{"formula": "Rh5Nb", "sg": "Cmmm", "case": "biaxial ε_∥ = -2.4%, (010) plane", "xc": "DFT-r2SCAN", "unit-cell edge length a [Å]": 3.761, "lattice parameter b [Å]": 11.79, "unit-cell parameter c [Å]": 3.773, "ρ [g/cm3]": 12.06, "average distance from each atom to its closest neighbor [Å]": 2.664, "min. Nb–1NN distance [Å]": 2.664}